Formula & Symmetry & Case & Theory & Remark & Result \\
\hline
(11-20)-oriented HfWN2 surface & #187 & 5.9 Å film & PBE & - & density of states N(E) averaged over approximately EF ± 0.2 eV 0.508 states/eV per atom \\
L11 NiCu & R-3m & (11-20) surface, 3.7 Å film & PBEsol & - & density of states N(E) averaged over approximately EF ± 0.2 eV 1.647 states/eV per atom \\
(101)-oriented RuCuAl4 surface & #123 & 10.0 Å film & LDA & doubtful & density of states N(E) averaged over approximately EF ± 0.2 eV 0.481 states/eV per atom \\
Ni & Fm-3m & (110) surface, 6.1 Å film & PBEsol & - & density of states N(E) averaged over approximately EF ± 0.2 eV 1.749 states/eV per atom; spin polarisation in the vicinity of the Fermi level -79.78 %; maximum local spin moment 0.740 μB \\
Ti2AlAs & Imm2 & - & PBE & - & density of states N(E) averaged over approximately EF ± 0.2 eV 0.887 states/eV per atom; average band velocity magnitude at EF 2.363 10⁵ m/s \\
Ti2GeSi3 & P2/c & (010) surface, 8.3 Å film & PBE & - & density of states N(E) averaged over approximately EF ± 0.2 eV 0.565 states/eV per atom \\
WMoTe4 & Pmn21 & sheet, 2 layers & optB88-vdW & - & density of states N(E) averaged over approximately EF ± 0.2 eV 0.226 states/eV per atom \\
(11-20)-oriented hexagonal tungsten mononitride surface & #187 & 7.2 Å film & revPBE & - & density of states N(E) averaged over approximately EF ± 0.2 eV 0.614 states/eV per atom \\
(11-20)-oriented Co3ZnSi5 surface & #156 & 7.6 Å film & PBE & - & density of states N(E) averaged over approximately EF ± 0.2 eV 0.555 states/eV per atom \\
(0001)-oriented Au2InGa2 surface & #194 & 19.7 Å film & LDA & doubtful & density of states N(E) averaged over approximately EF ± 0.2 eV 0.418 states/eV per atom \\
(001)-oriented PdNiSi2 surface & #11 & 11.9 Å film & PBE & - & density of states N(E) averaged over approximately EF ± 0.2 eV 0.436 states/eV per atom \\
hcp Rh & P63/mmc & - & PBE & - & density of states N(E) averaged over approximately EF ± 0.2 eV 1.736 states/eV per atom; average band velocity magnitude at EF 3.894 10⁵ m/s \\
(110)-oriented RuRhAl2 surface & #123 & 10.5 Å film & PBE & doubtful & density of states N(E) averaged over approximately EF ± 0.2 eV 0.591 states/eV per atom \\
ZrV2N3 & #164 & - & vdW-DF2 & - & density of states N(E) averaged over approximately EF ± 0.2 eV 0.765 states/eV per atom \\
(11-20)-oriented GaAlAsBi surface & #160 & 6.5 Å film & PBE & doubtful & density of states N(E) averaged over approximately EF ± 0.2 eV 0.110 states/eV per atom \\
Co2HfSi2 & I4/mmm & (100) surface, 7.4 Å film & RPBE & - & density of states N(E) averaged over approximately EF ± 0.2 eV 0.959 states/eV per atom \\
Mn2SbPSe6 & #146 & - & r2SCAN+rVV10 & - & density of states N(E) averaged over approximately EF ± 0.2 eV 0.290 states/eV per atom; spin polarisation in the vicinity of the Fermi level 97.96 %; maximum local spin moment 4.050 μB \\
(110)-oriented HfCoSi surface & #216 & 4.0 Å film & PBEsol & - & density of states N(E) averaged over approximately EF ± 0.2 eV 0.866 states/eV per atom; maximum local spin moment 0.000 μB \\
HfTiGe2Si2 & F222 & (110) surface, 8.6 Å film & PBEsol & - & density of states N(E) averaged over approximately EF ± 0.2 eV 0.529 states/eV per atom \\
(10-10)-oriented anti-NiAs-type niobium nitride surface & - & 10.3 Å film & PBE & - & density of states N(E) averaged over approximately EF ± 0.2 eV 0.504 states/eV per atom \\
(100)-oriented CoNiAl2 surface & #51 & 6.1 Å film & r2SCAN & - & density of states N(E) averaged over approximately EF ± 0.2 eV 0.581 states/eV per atom \\
Ta2NiSe5 & Cmcm & sheet, 1 layer & PBE & - & density of states N(E) averaged over approximately EF ± 0.2 eV 0.212 states/eV per atom \\
TiVGeSi3 & C2 & (100) surface, 6.3 Å film & WC & - & density of states N(E) averaged over approximately EF ± 0.2 eV 0.704 states/eV per atom \\
tetragonal lanthanum dicarbide & #139 & - & r2SCAN & - & density of states N(E) averaged over approximately EF ± 0.2 eV 0.325 states/eV per atom; average band velocity magnitude at EF 7.486 10⁵ m/s \\